Calculated properties

Compound & System & Method & Cu-P internuclear distance to the outgoing ligand in the undissociated reactant [Å] & Total Mayer-Wiberg bond order to the leaving ligand & Relaxed bond stiffness (inverse compliance) of the bond being cleaved [N/m] & Bader fragment charge of the leaving ligand before dissociation [e] & Electronic dissociation energy with fragments kept at their geometries in the reactant [kJ/mol] \\
\hline
the gas-phase reaction Cu(hfac)(PF3) → Cu(hfac) + PF3 & hfac: hexafluoroacetylacetonato & PBE0-D3(BJ) & 2.077 & 0.64 & 195 & 0.10 & 164 \\